Crystal & Space group & Functional & B$_0$ [GPa] \\
\hline
NbGe & P2$_1$3 & DFT (r2SCAN) & 170 \\
Zr$_3$(P$_2$S$_6$)$_2$S$_2$ & C2/m & r²SCAN+rVV10 & 18 \\
CoPd2Cu & P-6m2 & DFT (r2SCAN) & 175 \\
Ra$_2$SiO$_4$ & Pnma & DFT (r2SCAN) & 76 \\
CuV$_8$O$_{20}$ & P$\bar{1}$ & DFT (r2SCAN) & 81 \\
MnFe3In3GaO12 & C2/c & r²SCAN+U & 184 \\
SiB$_5$C & C2/m & DFT (r2SCAN) & 207 \\
half-Heusler MgNiSb & F-43m & DFT (r2SCAN) & 93 \\
Ti$_5$Si$_2$C$_3$ MAX phase & - & DFT (r2SCAN) & 185 \\
Fe$_3$Ta$_2$Mo$_2$O$_{12}$ & P1 & r²SCAN+U & 149 \\
ThFe$_2$SiC & Cmcm & DFT (r2SCAN) & 145 \\
Ni$_2$V$_2$O$_7$ & P2$_1$/c & r²SCAN+U & 116 \\
SrGa$_2$BiAs & P2/m & r²SCAN+rVV10 & 49 \\
Ti$_5$Si$_4$ & Pnma & DFT (r2SCAN) & 150 \\
Mn$_9$Rh$_9$C$_2$ & P4$_2$/m & DFT (r2SCAN) & 189 \\
MnTi$_2$Ta$_{17}$Nb$_4$S$_{16}$ & Pm & DFT-LDA & 140 \\
Li2NiPt6Ga3 & I4/mmm & DFT (PBEsol) & 189 \\
CaCu$_3$Ni$_2$W$_2$O$_{12}$ & Pn$\bar{3}$ & r²SCAN+U & 190 \\
WN$_2$ & P$\bar{6}$m2 & DFT (r2SCAN) & 369 \\
V$_2$MnB$_2$ & P4/mbm & DFT (r2SCAN) & 297 \\
MnNb11O12 & I4/mmm & DFT (r2SCAN) & 244 \\
MoMn$_4$C$_2$ & C2/c & DFT (r2SCAN) & 147 \\
Sc$_2$Ni$_3$Si & P6$_3$/mmc & DFT (r2SCAN) & 156 \\
Ba$_3$Pb$_4$Ge$_2$ & P$\bar{3}$m1 & DFT (r2SCAN) & 36 \\